Task: estimate the WC result for the (100) surface of VW (Cmmm) (7.7 Å film) (remark: doubtful: it includes the strain energy of another functional's geometry).
Answer: γ_surf 3.88 J m-2